{"compound": "ZnY4Te", "space_group": "Pnma", "method": "r2SCAN", "calculated E_gap [eV]": 0.00}
{"compound": "vanadomalayaite (VCaSiO5)", "method": "HSE06", "calculated E_gap [eV]": 2.41}
{"compound": "Co2AgF6", "space_group": "P-1", "method": "HSE06", "calculated E_gap [eV]": 0.77}
{"compound": "PdTeSe", "space_group": "Pmn21", "method": "HSE06", "calculated E_gap [eV]": 0.00}
{"compound": "SnNpCl6", "space_group": "R-3", "method": "HSE06", "calculated E_gap [eV]": 2.34}
{"compound": "K3AlP2O8", "space_group": "C2/m", "method": "r2SCAN", "calculated E_gap [eV]": 5.99}
{"compound": "NbCuF6", "space_group": "P-31c", "method": "HSE06", "calculated E_gap [eV]": 1.95}
{"compound": "Ti3Rh2In3", "space_group": "P-62m", "method": "r2SCAN", "calculated E_gap [eV]": 0.00}
{"compound": "NdSBr", "space_group": "P21/c", "method": "HSE06", "remark": "4f levels left out", "calculated E_gap [eV]": 3.50}
{"compound": "Sr2CaWN4", "space_group": "Pmn21", "method": "HSE06", "calculated E_gap [eV]": 3.12}
{"compound": "MgHgSe2", "space_group": "Pmn21", "method": "HSE06", "calculated E_gap [eV]": 1.32}
{"compound": "MnZnAc2O6", "space_group": "C2/m", "method": "r²SCAN+U", "calculated E_gap [eV]": 2.11}
{"compound": "CrW2Se4S2", "space_group": "Pc", "method": "HSE06", "calculated E_gap [eV]": 0.00}
{"compound": "SmHoBr3", "space_group": "C2/m", "method": "HSE06", "remark": "4f levels left out", "calculated E_gap [eV]": 1.10}
{"compound": "Sr3H5Br", "space_group": "Cmcm", "method": "HSE06", "calculated E_gap [eV]": 3.37}
{"compound": "BP2H5", "space_group": "P1", "method": "HSE06", "calculated E_gap [eV]": 4.04}